crystal & system & theory & remark & lower limit of lg(r_TiN(100)/r_Si₃N₄) at 150 °C & lower limit of lg(r_TiN(100)/r_Si₃N₄) at 250 °C & lower limit of lg(r_TiN(100)/r_Si₃N₄) at 350 °C & upper limit of log10 of the uptake rate on TiN(100) over that on Si₃N₄ at 150 °C & upper limit of log10 of the uptake rate on TiN(100) over that on Si₃N₄ at 250 °C & upper limit of log10 of the uptake rate on TiN(100) over that on Si₃N₄ at 350 °C \\
\hline
clean (100) face of TiN versus amorphous Si₃N₄ carrying 4.3 NH₂ and 4.3 NH groups per square nanometer & initial uptake of (benzene)(1,3-cyclohexadiene)ruthenium after the inhibitor bis(dimethylamino)dimethylsilane (100 Pa; a layer with a one-molecule gap in each cell wherever it stays), under 10 Pa of precursor & transition-state theory on rev-vdW-DF2//r2SCAN+rVV10 (no better than guessing on published processes) & this method missed its lab check on sticking probabilities; first steps on ideal surfaces, not a film's selectivity; one patch of a glass that a learned potential made; the limits are for a further step that takes 1 s or no time; the slab has a lower form; this approach missed its lab check on selectivity; uptake on Si3N4 may be too low; uptake on TiN(100) is rough & 16.0 & 13.8 & 12.1 & 21.7 & 21.2 & 19.5 \\